First-principles data

Calculations on substitutional copper in silicon (Si) (charge -2, spin 1/2, about Cs symmetry, nucleus: Cu with 4 Si at 2.27 to 2.31 Å, part of the defect, 2.31 Å from the atom with the most spin) with HSE yield a spin-up minus spin-down electron count in the atom's Voronoi cell of 0.216 electrons, a l = 0 projected spin population in the atom's PAW sphere of -0.001 electrons, a site-projected net spin of p character (PAW sphere) of 0.035 electrons and a d contribution to the site's PAW-sphere spin magnetisation of 0.085 electrons. With HSE06+rVV10 on r²SCAN+rVV10 geometries, we obtain for one Li atom on a free-standing InSe monolayer missing one Se atom from its upper face (remark: the same calculation in r2SCAN+rVV10 missed its lab check) a binding energy at the global-minimum site with respect to the free atom, positive if bound of 2.37 eV, an energy at the penetration transition state, referenced to the free atom of -1.20 eV, a most favorable site energy, adatom on the perfect sheet as reference of -0.84 eV and an energy change from an adatom on the pristine sheet to the transition state for crossing the sheet of 0.33 eV. With rev-vdW-DF2, we obtain for an ordered monolayer of the phosphonic acid C11H25O4P (R-PO(OH)2 → RPO3H* + ½ H2, R = 11-hydroxyundecyl) on Mo(110) (clean surface) (grafting density 4.09 molecules/nm², 2 per simulation cell) (remark: this kind of calculation missed its lab check; such tilts were far too large) an average chain tilt angle with respect to the surface normal of 46 °. Calculations on the reaction CHNH* → HCN* + H* on W(110) with rev-vdW-DF2 (remark: this method missed its lab check) yield an energy barrier for the surface reaction from the adsorbed initial state of 1.00 eV. With PBEsol (partly with r²SCAN force constants) + T-matrix and Boltzmann transport, we obtain for a lanthanum dopant on a gallium site in monoclinic gallia (1 × 10²⁰ charge-neutral defects per cm³ on octahedral gallium sites) (remark: the same calculation in r2SCAN missed its lab check; the longest shear waves are probably too slow) a mean inverse phonon lifetime at 1 THz from defect-induced force-constant changes alone of 2.3 ns⁻¹. Calculations on CH/Rh(211) (slab area 1.07 × 10⁻¹⁴ cm² per cell) with RPBE//rev-vdW-DF2 yield an E_form per adsorbate (mean, 13.1 nm⁻², reference states CH4(g), H2(g)) of 1.66 eV, an E_form per adsorbate (mean, 15.0 nm⁻², reference states CH4(g), H2(g)) of 1.86 eV, an E_form per adsorbate (mean, 15.9 nm⁻², reference states CH4(g), H2(g)) of 1.95 eV and an E_form per adsorbate (mean, 16.9 nm⁻², reference states CH4(g), H2(g)) of 2.05 eV. Calculations on gaseous Zn(CH2Ph)Cl (name: (benzyl)chlorozinc) with ωB97M-V without VV10//ωB97X-D3(BJ) (remark: not checked against measurements) yield a mean electronic polarisability at zero frequency of 18.2 Å3. With r²SCAN+rVV10, we obtain for a silicon dopant on a sulfur site in hexagonal cadmium(II) sulfide a r_min(Si–S), charge state q = +4 of 2.28 Å, a distance of the Si atom from the lattice site, charge +4 of 2.12 Å, a r_min(Si–S), charge state q = +2 of 2.25 Å, a distance of the Si atom from the lattice site, charge +2 of 1.92 Å, a r_min(Si–S), charge state q = +1 of 2.23 Å and a distance of the Si atom from the lattice site, charge +1 of 0.87 Å.